Calculated properties

monoclinic HfZrO4 (Pc, #7), C_O-N_O pair, polar o-phase, Hf/Zr on alternating (001) planes, q = +1, first O site: 2 × Hf at 2.12–2.24 Å, 2 × Zr at 2.15–2.26 Å, second O site: 2 × Hf at 2.13–2.25 Å, 2 × Zr at 2.13–2.26 Å | r²SCAN (remark: such values missed their lab check, which had only other elements) | initial-state Zr 3d binding-energy shift from the perfect crystal (one atom 2.1 Å from the defect's centre, the lower in value of 2 sorts there) -0.87 eV | initial-state Zr 3d binding-energy shift from the perfect crystal (one atom 2.1 Å from the defect's centre, the higher in value of 2 sorts there) -0.50 eV | initial-state Hf 4f binding-energy shift from the perfect crystal (one atom 3.0 Å from the defect's centre) 0.40 eV | initial-state Hf 4f binding-energy shift from the perfect crystal (one atom 3.1 Å from the defect's centre, the lower in value of 2 sorts there) 0.11 eV | initial-state Hf 4f binding-energy shift from the perfect crystal (one atom 3.1 Å from the defect's centre, the higher in value of 2 sorts there) 0.31 eV
baddeleyite (ZrO2), H_i-O_i pair, net charge -1 e | r²SCAN (remark: such values missed their lab check, which had only other elements) | initial-state Zr 3d binding-energy shift from the perfect crystal (one atom 2.4 Å from the defect's centre, the lower in value of 2 sorts there) -0.23 eV | initial-state Zr 3d binding-energy shift from the perfect crystal (one atom 2.4 Å from the defect's centre, the higher in value of 2 sorts there) 0.17 eV | initial-state Zr 3d binding-energy shift from the perfect crystal (one atom 2.5 Å from the defect's centre) -0.12 eV | initial-state Zr 3d binding-energy shift from the perfect crystal (mean over 2 atoms 2.9 Å from the defect's centre) -0.17 eV | initial-state Zr 3d binding-energy shift from the perfect crystal (one atom 3.1 Å from the defect's centre) -0.25 eV | initial-state Zr 3d binding-energy shift from the perfect crystal (one atom 4.0 Å from the defect's centre) -0.25 eV